{"compound": "wurtzite AlN", "space_group": "P63mc", "system": "Pd on Al's site, neutral, 3 unpaired electrons", "method": "PBEsol (partly with r2SCAN force constants) + T-matrix", "remark": "not checked against measurements; leaves out scattering by the defect's spin or reorientation", "lowest frequency of resonant phonon scattering, identified from phase shifts, sharp or broad [THz]": 3.0}
{"compound": "3C-SiC", "space_group": "F-43m", "system": "La on Si's site, neutral, 1 unpaired electron", "method": "HSE06 (partly with r2SCAN force constants) + T-matrix", "remark": "not checked against measurements; leaves out scattering by the defect's spin or reorientation; from a small supercell, whose images affect the defect strongly", "lowest frequency of resonant phonon scattering, identified from phase shifts, sharp or broad [THz]": 2.4}
{"compound": "diamond (C)", "system": "substitutional N impurity (N_C), uncharged, spin magnetic moment 1 μB", "method": "r2SCAN + T-matrix", "remark": "not checked against measurements; leaves out scattering by the defect's spin or reorientation", "lowest frequency of resonant phonon scattering, identified from phase shifts, sharp or broad [THz]": 26}
{"compound": "cubic BP", "system": "Ti interstitial (Ti_i), defect charge +1, spin magnetic moment 3 μB", "method": "HSE06 (partly with r2SCAN force constants) + T-matrix", "remark": "not checked against measurements; leaves out scattering by the defect's spin or reorientation", "lowest frequency of resonant phonon scattering, identified from phase shifts, sharp or broad [THz]": 8.5}
{"compound": "zinc-blende InAs", "system": "Sn substitutional on As (Sn_As), defect charge +1, spin magnetic moment 2 μB", "method": "HSE06 (partly with r2SCAN force constants) + T-matrix", "remark": "not checked against measurements; the defect's scattering is probably a little low; a charged defect's resonance can depend on the cell's size; leaves out scattering by the defect's spin or reorientation; rough, as its electronic state depends on the k-points", "lowest frequency of resonant phonon scattering, identified from phase shifts, sharp or broad [THz]": 1.5}